Computed values

## methyl-functionalized amorphous SiO2 (model of SiOCH) with 2.8 Si-CH3/nm² and 1.4 OH/nm², reaction O-H* + Ru(tmm)(CO)3 → O-Ru(CO)3(tmm·H)* (Ru(tmm)(CO)3 = tricarbonyl(trimethylenemethane)ruthenium) at a full inhibitor layer of acetic acid (bound by AcOH + OH* → C2H3O2* + H2O; 0.7 per nm²), 1.45 nm² supercell, gas pressure 10 Pa
transition-state theory on HSE06-D3(BJ)//r2SCAN+rVV10 results
remark: not checked against measurements; one patch of a glass that a learned potential made; the product can fall back, so it assumes a further step that takes 1 s; the slab may have a lower form; with estimated vibrations
log10(net TOF / s⁻¹) at 150 °C, without competing reactions: -28.9
log10(net TOF / s⁻¹) at 250 °C, without competing reactions: -26.0
log10(net TOF / s⁻¹) at 350 °C, without competing reactions: -24.1

## gaseous MoH2, name: molybdenum dihydride
ωB97M-V//ωB97X-D3(BJ) results
Mo 4d contribution to the orbital from which the electron is removed in vertical ionisation: 55 %
Mo 5s contribution to the orbital from which the electron is removed in vertical ionisation: 36 %
H 1s contribution to the orbital from which the electron is removed in vertical ionisation: 6 %
hole-orbital RMS radius (vertical ionisation): 1.5 angstrom

## β-Si3N4, C in an interstitial position (C_i), charge -1, spin 1/2, about Cs symmetry, nucleus: N with 1 C at 1.47 Å and 1 Si at 1.90 Å, part of the defect and with the most spin
DD-PBE0 on HSE06 geometries results
isotropic hyperfine parameter A_iso of ¹⁴N: 25.6 MHz
axial part b of the ¹⁴N hyperfine interaction (A∥ = a_iso + 2b): 39.6 MHz
¹⁴N NQCC: -5.22 MHz
Voronoi spin population of the atom: 0.805 electrons

## the gas-phase reaction Hf(CH3O)(MeCp)2(CH3) + Si(OH)(NH2)3 → Hf(OSi(NH2)3)(CH3O)(MeCp)2 + CH4, second reactant: a molecular model of a silanol on nitride; surface modeled: silicon nitride
transition-state theory with Eckart tunneling on r2SCAN-D4//ωB97X-D3(BJ) results
remark: not checked against measurements
log10 rate constant (cm3 molecule-1 s-1, 100 °C, high-P limit): -20.3
log10 rate constant (cm3 molecule-1 s-1, 200 °C, high-P limit): -19.7
log10 rate constant (cm3 molecule-1 s-1, 300 °C, high-P limit): -19.4
log10 rate constant (cm3 molecule-1 s-1, 400 °C, high-P limit): -19.1

## porous methylated silica glass (SiCOH) containing two CH3 groups per three Si (modeled by Si27C18O45H54), one HCl molecule, most stable site in a single supercell, center 2.91 Å from the nearest unperturbed host atom, shortest guest–host distance d(H–O) = 1.86 Å
r2SCAN+rVV10 results
remark: not checked against measurements; the glass is a bond-switching model
incorporation energy E_inc (free-gas reference, negative means bound): -0.45 eV
ZPE correction to the solution energy: 0.05 eV

## gaseous V(OH)4, name: tetrahydroxovanadium
ωB97M-V//ωB97X-D3(BJ) results
remark: not checked against measurements
adiabatic IP: 8.11 eV
vertical EA: 0.58 eV
EA (adiabatic): 1.52 eV
E(neutral) − E(anion) at the anion's equilibrium geometry: 2.37 eV

## gas-phase dissociative ionization e⁻ + GeMe2(NH2)2 → GeMe(NH2)2 + CH3⁺ + 2 e⁻
r2SCAN-D4//ωB97X-D3(BJ) results
remark: not checked against measurements
thermodynamic threshold (T = 0 K): 13.16 eV

## free-standing monolayer WSe2 (2H) under 2% biaxial tension
dielectric-dependent range-separated hybrid r2SCAN results
calculated electronic band gap: 2.29 eV

## aqueous Sn(OH)3-OSn(OH)3 + HF reaction (Sn–O cleavage, SnO2 cluster model), explicit solvation by 4 further H2O, 1 mol dm⁻³ etchant, mechanism in which the metal first coordinates the new ligand
ωB97M-V/SMD//B3LYP-D4 results
remark: this method missed its lab check; includes the metal's uptake of water; the metal may hold too few waters; forms with a further bridge, which can be much lower, were left out
ΔG of the reactant complex vs. separated reactants (25 °C): -104.9 kJ mol⁻¹
ΔG‡(TS1) vs. separated reactants (Sn–F formation + H transfer, 25 °C): -66.9 kJ mol⁻¹
Gibbs free energy change from the separated reactants to the bond-intact intermediate bearing a new non-water ligand on the metal center at 25 °C: -131.8 kJ mol⁻¹
ΔG‡(TS2) with respect to the separated reactants for Sn–O bond scission at 25 °C: -75.6 kJ mol⁻¹
ΔG of the product complex vs. separated reactants (25 °C): -87.6 kJ mol⁻¹

## m-HfO2(-111) fluorinated to 18.3 F per nm², reaction Hf* + 4 F* + CH3CN(g) → Hf vacancy + HfF4(CH3CN)(g) at a top Hf atom (originally bonded to already come out onto the surface, 6.3 Å from its site, and has 6 F), rebuilt surface, 1.31 nm² simulation cell
RPBE//r2SCAN+rVV10 results
remark: not checked against measurements; the surface has many rebuilt forms, and lower ones may exist; the surface is metastable, as it has a lower form
net reaction energy per atom removed: 0.54 eV

## non-crystalline In–Ga–Zn oxide with [In]:[Ga]:[Zn] = 1:2:1, Zn atom (bonded to 3 O and 1 H; to 4 O without the defect; 1.69 Å from the defect) at an O vacancy holding two H (charge 0; as two H on metals; the missing O was bonded to 1 Ga and 3 Zn; nearest metals Zn at 1.7 Å, Zn at 1.9 Å, Zn at 1.9 Å, Ga at 2.4 Å and In at 3.5 Å)
r²SCAN results
remark: not checked against measurements; a learned potential made the glass; includes a lasting rearrangement of the glass; with the core hole its sign may differ
Zn 1s binding energy shift in the initial-state approximation, relative to the Zn mean in the pristine film: 0.52 eV
initial-state zinc 1s core-electron binding energy minus that of the same atom without the defect: 0.74 eV

## aqueous species Cd(C2H2N3)(H2O)5⁺, octahedral, singlet, ligand bound by 1 ring N; ligand, in any protonation state: 1,2,4-triazole
ωB97M-V/SMD//B3LYP-D4 with no outer waters results
E_HOMO: -9.530 eV
orbital energy of the possibly diffuse LUMO: 0.382 eV
ΔE_solv (continuum model): -381.6 kJ mol⁻¹
electric dipole moment μ (centre-of-mass origin): 17.19 D

## H-terminated Si(001)-(2×1) with a subsurface C neighbour (one atom, just below the reaction site), reaction BH3(g) + H* → BH2* + H2(g) (exchange with a surface group; the two bonds swap partners) at a surface Si atom, periodic surface cell, 2.36 nm²
HSE06-D3(BJ)//r2SCAN+rVV10 results
remark: not checked against measurements
energy of the separated products relative to the separated reactants: -0.29 eV
energy of the adsorbed products relative to the separated reactants, before desorption: -0.29 eV
product desorption energy: 0.01 eV

## gas-phase dissociative electron attachment e⁻ + WOCl4(NCMe) → WOCl4⁻ + MeCN, NCMe: acetonitrile
r2SCAN-D4//ωB97X-D3(BJ) results
remark: not checked against measurements
thermodynamic threshold (T = 0 K): -2.68 eV

## gas-phase dissociative ionization e⁻ + WO2Me2 → W(O)Me2⁺ + O + 2 e⁻
r2SCAN-D4//ωB97X-D3(BJ) results
remark: not checked against measurements
thermodynamic threshold (T = 0 K): 15.09 eV

## Ru(tmm)(CO)3 adsorbed on Ru(0001), tmm: trimethylenemethane
rev-vdW-DF2 results
remark: some starts fell apart, so it may be short-lived
minimum Ru(ads)-Ru(surf) bond distance: 2.68 angstrom
d_min(C–Ru), adsorbate C to surface Ru: 1.96 angstrom
d_min(H–Ru), adsorbate H to surface Ru: 1.97 angstrom
max. Ru-C bond length (adsorbate): 2.23 angstrom
maximum C–C bond distance in the adsorbate: 1.49 angstrom
max. C-H bond length (adsorbate): 1.16 angstrom

## non-crystalline In–Ga–Zn oxide with [In]:[Ga]:[Zn] = 4:2:3, O atom (bonded to 1 In and 2 Ga; 3.29 Å from the defect) at an O vacancy holding one H (charge +1; as H on metal; the missing O was bonded to 2 In and 1 Zn; nearest metals In at 2.0 Å, Zn at 2.1 Å, In at 2.1 Å, Ga at 3.5 Å and In at 3.5 Å)
r²SCAN results
remark: such values missed their lab check; a learned potential made the glass
¹⁷O QCC (C_Q): 3.83 MHz
electric-field-gradient (EFG) asymmetry η: 0.46

## RuAl [Pm-3m, cubic], Pd_Ru at the (110) APB, fault vector 1/2[1-11], slid laterally off the ideal configuration
PBEsol on r2SCAN geometries results
remark: not checked against measurements
segregation energy at the site closest to the fault plane (negative = bound): 0.576 eV
E_seg at the most stable site near the fault, negative for binding: -0.017 eV

## w-AlN with 25% of the cation sites occupied by Mg and 25% by Zr (dopants filling adjacent c-planes in sequence), Al24Mg12Zr12N48 supercell, zero stress
LDA results
remark: the same calculation in r2SCAN+rVV10 missed its lab check
kt2 (electromechanical coupling): 11.2 %

## S in place of one Rh atom 1.2 Å below the Rh(110) surface, S relaxes off the site
RPBE on rescaled rev-vdW-DF2 geometries results
remark: the same calculation in rev-vdW-DF2 missed its lab check on pure metals
ΔE for host + H2S(g) → host with S replacing one Rh + H2(g) + Rh(s): -0.95 eV
energy of the impurity at this site relative to the same kind of site 5.2 Å deep (negative means more stable here): -2.27 eV

## LiNbO3 [R3c, rhombohedral], LiNbO3-type phase, compressed in the [0001] direction under uniaxial stress conditions
GGA-PBEsol results
remark: past the first instability in r2SCAN
compressive true stress σ_true at 28.5% compressive strain: 51.9 GPa
compressive true stress σ_true at 29% compressive strain: 52.6 GPa
compressive true stress σ_true at 29.5% compressive strain: 53.2 GPa
compressive true stress σ_true at 30% compressive strain: 54.4 GPa

## free pair of neutral helium and molybdenum atoms, ΔE = E_pair − ΣE_atom, lowest electronic state identified
scalar-relativistic PBE0 results
remark: not checked against measurements
interatomic potential at 2.2 Å: 0.392 eV
interatomic potential at 2.4 Å: 0.250 eV
interatomic potential at 2.6 Å: 0.160 eV
interatomic potential at 2.8 Å: 0.101 eV
interatomic potential at 3 Å: 0.063 eV

## hydroxylated α-Al2O3(0001), with 15.3 bridging OH per nm², Cl atom (in ClH2Si; bonded to Si; accepting an H bond from O) of the adsorbed product of the step O-H* + SiH2Cl2 → O-SiH2Cl* + HCl, coverage 0.73 per nm²
r2SCAN+rVV10 results
remark: the product may have lower forms
internuclear distance of the chlorine-silicon bond: 2.09 angstrom
accepted H-bond length (H···acceptor, O donor): 2.34 angstrom
height z (z = 0 at the top heavy atom of the adsorbate-free surface): 2.8 angstrom

## Si, F in an interstitial position paired with Sn on a lattice site (F_i–Sn_Si), charge -1, atom: Si with 1 F at 1.82 Å, 3 Si at 2.36 Å and 1 Sn at 2.61 Å, 1.8 Å from the defect
HSE06 ΔSCF on r2SCAN geometries results
remark: such values missed their lab check; one k-point can split like atoms by about 0.3 eV; the frozen core may make Si's shifts 10 to 20% too large
Si 2p core-level shift relative to the perfect crystal: -0.07 eV